{"compound": "Ga2SeS", "system": "neutral S-on-Ga antisite (next to 1 Ga, 2 S and 1 Se) in a sheet, 32-atom cell", "method": "vdW-DF2", "remark": "doubtful", "ionization potential [eV]": 6.0}
{"compound": "AlIn8", "system": "(100)-oriented film, approximately 10 Å thick", "method": "optB88-vdW", "WF [eV]": 3.8}